HfS2 (hafnium disulfide) [P-3m1], 1T, (0001)[-1100] shear, other stresses relaxed | r2SCAN+rVV10 (remark: the indices depend on the axes' setting, which may be turned 180° about c from the usual one) | gap between the layers (at 0% shear strain) 3.000 Å | gap between the layers (at 1.4% shear strain) 3.001 Å | gap between the layers (at 3.5% shear strain) 3.016 Å | gap between the layers (at 7% shear strain) 3.064 Å | gap between the layers (at 10.5% shear strain) 3.139 Å | gap between the layers (at 12.2% shear strain) 3.184 Å